Zr₆CN₃ in R3 / PBEsol / near-Fermi-level density of states (DOS, window half-width ≈ 0.2 eV): 0.617 states/eV per atom
PtCu5 in C2/m / LDA / near-Fermi-level density of states (DOS, window half-width ≈ 0.2 eV): 0.318 states/eV per atom
CuZr in Cmcm, uniaxially strained by +1% along [001] / vdW-DF-cx / near-Fermi-level density of states (DOS, window half-width ≈ 0.2 eV): 0.937 states/eV per atom / Fermi-surface average of vF: 2.405 10⁵ m/s
SnCdSeTe in R3m, using the SnZnSeTe cell parameters / PBE+D3(BJ) / near-Fermi-level density of states (DOS, window half-width ≈ 0.2 eV): 0.182 states/eV per atom / Fermi-surface average of vF: 2.960 10⁵ m/s
CaSn in Cmcm / TPSS / near-Fermi-level density of states (DOS, window half-width ≈ 0.2 eV): 0.491 states/eV per atom
TaWN₂ in Pmm2 / r2SCAN / near-Fermi-level density of states (DOS, window half-width ≈ 0.2 eV): 0.378 states/eV per atom / Fermi-surface average of vF: 5.161 10⁵ m/s
Pb₂CuN₂ in I4/mmm, using the Pb₂ZnN₂ cell parameters / LDA / near-Fermi-level density of states (DOS, window half-width ≈ 0.2 eV): 0.348 states/eV per atom
Ni2Al5 in I4/mmm / PBE / near-Fermi-level density of states (DOS, window half-width ≈ 0.2 eV): 0.345 states/eV per atom